Computed values

| formula | space group | case | theory | remark | result |
|---|---|---|---|---|---|
| HgZn₅S₅Se | P3m1 | -2.4% uniaxial strain along [0001] | AM05 | - | onset energy of strong light absorption (abs. coeff. 10/μm) 3.024 eV; reflectance (589 nm) 22.84 %; refractive index at a wavelength of 589 nm 2.814; k at 589 nm 0.202; refractive index at a wavelength of 193 nm 2.461; k at 193 nm 1.812 |
| Lu2AsTe | P63/mmc | on the lattice of Sc2AsTe | MACE-MPA-0 (machine-learned potential) | - | stiffness matrix element C44 85.27 GPa; ν (Hill average) 0.287; vL (polycrystal) 4.328 km s⁻¹; polycrystalline transverse sound velocity 2.364 km s⁻¹; θD from elastic constants 276.4 K |
| Ir₂PdZn₅ | I4/mmm | - | DFT-PBEsol | - | density of states within about 0.2 eV of the Fermi energy 0.268 states/eV per atom |
| GaAl₆NAs₆ | Cm | -2.4% uniaxial strain along [100] | MACE-MPA-0 (machine-learned potential) | - | V/N 21 Å³/atom |
| NiCu3Ru5 | Imm2 | +1% biaxial strain in the (001) plane | MACE-MPA-0 (machine-learned potential) | - | V/N 13 Å³/atom |
| Ru₂CoAgAl₆ | Amm2 | at 20 GPa | DFT-HSE06 | - | computed energy gap 0.0 eV |
| GaAl₃BN₅ | R3m | on the lattice of InAl3BN5 | mBJ | - | electron band mass 0.32 m₀ |
| LuNiSi | I4₁md | - | HISS | - | computed energy gap 0.0 eV |
| Lu₂CN₂O₂ | P6₃/mmc | - | DFT-r2SCAN | - | V/N 13 Å³/atom |
| Hf₂InSi₂ | Immm | on the lattice of Hf2AlSi2 | DFT-r2SCAN | - | density of states within about 0.2 eV of the Fermi energy 0.350 states/eV per atom |
| NiPt4Ag3 | P3m1 | - | MACE-MPA-0 (machine-learned potential) | - | stiffness matrix element C44 27.13 GPa; ν (Hill average) 0.376; vL (polycrystal) 3.699 km s⁻¹; polycrystalline transverse sound velocity 1.647 km s⁻¹; θD from elastic constants 219.8 K |
| BeCd₅Te₆ | P3m1 | - | DFT-PBEsol | without LO-TO splitting | maximum zone-center phonon frequency (no LO-TO splitting) 453 1/cm |
| In₃Ga₄AlAs₈ | Pm | - | PET-OMat-S (machine-learned potential) | - | E_form -0.3 eV/atom |
| YTaN₂O | P4mm | - | SevenNet-l3i5+D3(BJ) (machine-learned potential) | - | frequency of the lowest Γ-point optical mode (negative values denote imaginary frequencies) 72.42 1/cm |
| AgSb₂PSe₂ | I4̄m2 | - | TASK | - | density of states within about 0.2 eV of the Fermi energy 0.342 states/eV per atom |
| Se3S2 | Cc | - | M06-2X | - | computed direct band gap 4.792 eV |
| α-Na₂CO₃ | - | -1% biaxial strain in the (0001) plane | GW (G0W0 from PBE) | - | computed energy gap 5.9 eV |
| Cd₄MgS₅ | I4̄m2 | - | DFT-PBEsol | - | static dielectric constant κ 9 |
| CsInBr₃ | R3̄ | - | DFT-PBEsol | - | electron band mass 0.23 m₀ |
| CaK₂Se₂ | P3̄m1 | +0.8% biaxial strain in the (10-10) plane | DFT (LDA) | - | electron band mass 0.24 m₀ |
| W₄S₂Se₅Te | P3m1 | - | DFT (LDA) | - | hole conductivity effective mass (directional harmonic mean) 1.141 m₀ |
| Cd₃Hg₂Se₄Te | R3m | - | DFT-PBEsol | - | computed energy gap 0.0 eV |
| NaHg₂GaSe₃S | Cm | - | GW (G0W0 from HSE06) | - | computed direct band gap 1.445 eV |
| Si2GeO6 | C2 | - | rigid-ion Morse (force field) | - | V/N 14 Å³/atom |